Simulation summary

- Sr<sub>2</sub>ZrTiO<sub>6</sub> [P4/mmm]: DFT-r2SCAN computed min. direct gap 2.536 eV
- TiPtSi [F-43m]: GW (G₀W₀@PBE) computed min. direct gap 2.322 eV